First-principles data

Q: What does PBEsol ΔSCF on r²SCAN geometries give for a Pd-for-Ti substitution (Pd_{Ti}) in tetragonal SrTiO3 [I4/mcm, tetragonal] (charge 0, atom: Sr with 12 O at 2.66 to 2.87 Å and 1 Pd at 3.36 Å, 3.4 Å from the defect) (remark: such values missed their lab check, which had only other elements)?
A: The Sr 3d core-electron binding energy shift (ΔCEBE) relative to the pristine lattice is 0.06 eV.

Task: estimate the PBEsol ΔSCF on r²SCAN geometries result for Si on La's site next to Sr on La's site in hexagonal La2O3 [P-3m1] (charge 0, atom: Sr with 7 O at 2.41 to 2.90 Å, part of the defect) (remark: such values missed their lab check, which had only other elements).
Answer: ΔEB(Sr 3d) relative to Sr_La (q = -1) 0.22 eV